Calculated properties

- fcc Al symmetric tilt Σ5 (210)/[001] GB with Ti solute, substitutional at the most compressed Al site, one solute per 0.89 nm²: r2SCAN meta-GGA (remark: this method missed its lab check; may depend on the cell's size) segregation energy from substitutional solution in bulk aluminum (negative when the solute is bound) -0.07 eV